Simulation summary

We ran PET-OMAD-S (machine-learned potential) on the (110) surface of YAgCu (I4mm) (12.5 Å film) and found that its surface energy γ is 0.99 J/m2. When AlIn<sub>3</sub>Ga<sub>6</sub>P<sub>10</sub> (P1) is calculated with GFN1-xTB (tight binding), the volume is 23.2 Å3/atom. We ran N12 on Al substituting for Ga in Sc5Pt4Ga (P4/mmm) (1 in 4) and found that its near-Fermi-level density of states (DOS, window half-width ≈ 0.4 eV) is 0.642 states/eV per atom. When a neutral Co-on-P antisite in CoMoP2 (P63/mmc) (32-atom cell) is calculated with r²SCAN+rVV10, the near-Fermi-level density of states (DOS, window half-width ≈ 0.4 eV) is 0.406 states/eV per atom, the spin polarization P close to the Fermi level is -4.70 %, the net magnetic moment of the simulation cell (spin only) is 3.477 μB and the largest local spin magnetic moment μ<sub>spin</sub> is 2.147 μB. We ran r²SCAN on germanium substituting for tin (Ge_Sn) in stannite Cu2HgSnTe4 (1/4 substitution) and found that its length of lattice vector a is 6.245 Å, its unit cell dimension c is 12.26 Å, its avg. dopant–NN distance (4 neighbors) is 2.662 Å and its change in cell volume per atom is -1.310 %. We ran r²SCAN on neutral Sc<sub>Al</sub> in L12 ScAl<sub>3</sub> (simulation box of 32 atoms) and found that its mean outward displacement of first-shell atoms from the defect site is 0.037 Å and its maximum host-atom displacement Δr<sub>max</sub> is 0.077 Å. We ran DD-RSH-CAM on MgGa<sub>2</sub>SnN<sub>4</sub> (Pm) and found that its calculated widest DOS gap near the Fermi level E<sub>F</sub> is 2.571 eV and its calculated E<sub>gap</sub> (HOMO-LUMO) is 2.571 eV. When a MnCu<sub>3</sub>Al<sub>4</sub>(110) slab (P4/mmm) (6.2 Å thick film) is calculated with HISS (remark: doubtful: it includes the strain energy of another functional's geometry), the surface energy γ is 1.01 J/m2. We ran HSE on a Pd<sub>7</sub>InSb<sub>2</sub>(100) slab (I4/mmm) (6.0 Å thick film) and found that its near-Fermi-level density of states (DOS, window half-width ≈ 0.2 eV) is 0.263 states/eV per atom. When Fe<sub>5</sub>GaAl<sub>4</sub> (P4/mmm) is calculated with r²SCAN (remark: doubtful: it relaxed to a cell whose proportions differ from the given one's by over 8%), the total magnetic moment per atom is 1.05 μB per atom. When Cd<sub>5</sub>S<sub>2</sub>Se<sub>3</sub> (C2) is calculated with HSE, the formation enthalpy is -0.77 eV per atom. We ran r²SCAN on a EuRh<sub>2</sub>Ge<sub>2</sub>(100) slab (I4/mmm) (4.1 Å thick film) and found that its work function φ is 4.07 eV. We ran r²SCAN on Ba2CoB2O6 (C2/m) (remark: not the ground state) and found that its volume is 12.5 Å3/atom. When TaWMo3N5 (P3m1) is calculated with GGA-PBEsol, the near-Fermi-level density of states (DOS, window half-width ≈ 0.4 eV) is 0.488 states/eV per atom. We ran GGA-PBEsol on a K<sub>2</sub>MnGeF<sub>6</sub>(10-10) slab (R-3) (7.0 Å thick film) and found that its largest local spin magnetic moment μ<sub>spin</sub> is 4.098 μB. When Ta substituting for U in UAgCu4 (F-43m) (1 in 4) is calculated with DFT-LDA (remark: not the ground state; doubtful: it includes the strain energy of another functional's geometry), the substitutional energy is -0.86 eV. We ran r²SCAN on neutral Ni<sub>Co</sub> (next to 5 Si and 3 Ti) in TiCo<sub>2</sub>NiSi<sub>5</sub> (P3m1) (simulation box of 36 atoms) and found that its near-Fermi-level density of states (DOS, window half-width ≈ 0.4 eV) is 0.349 states/eV per atom. When neutral Al<sub>Ti</sub> (6-fold site) in Ti<sub>3</sub>Al<sub>3</sub>Si<sub>2</sub>C<sub>4</sub> (P-3m1) (simulation box of 48 atoms) is calculated with revTPSS (remark: doubtful: the cells may differ in a second way, such as a distortion that only some of them made, so their differences needn't come from the stated change), the near-Fermi-level density of states (DOS, window half-width ≈ 0.4 eV) is 0.258 states/eV per atom. When Ir<sub>In</sub> in β-InSe (sublattice concentration 1/16) is calculated with HSE06+D3(BJ) (remark: doubtful), the net magnetic moment of the simulation cell (spin only) is 0.500 μB and the largest local spin magnetic moment μ<sub>spin</sub> is 0.294 μB. When the (100) surface of Zr3Ta2C5 (C2/m) (18.7 Å film) is calculated with AM05, the work function φ is 4.17 eV. When Au<sub>2</sub>Cu<sub>3</sub>InSn<sub>6</sub> (R-3) is calculated with GGA-PBEsol, the near-Fermi-level density of states (DOS, window half-width ≈ 0.4 eV) is 0.381 states/eV per atom. We ran GGA-PBEsol on Ba2SrAu3Zn6Ga3 (Fmm2) and found that its near-Fermi-level density of states (DOS, window half-width ≈ 0.4 eV) is 0.494 states/eV per atom and its enthalpy of mixing ΔH<sub>mix</sub> from the I4mm end members BaAuZn<sub>2</sub>Ga and SrAuZn<sub>2</sub>Ga is 1.491 meV/atom. When a CoV(110) slab (Pm-3m) (8.1 Å thick film) is calculated with r²SCAN (remark: doubtful), the total magnetic moment per atom is 0.36 μB per atom. We ran optPBE-vdW on Pb substituting for In (site 2 of 2) in Mg12RhIn3 (P4/mmm) (1 in 6) (remark: doubtful: it includes the strain energy of another functional's geometry) and found that its substitutional energy is 0.05 eV.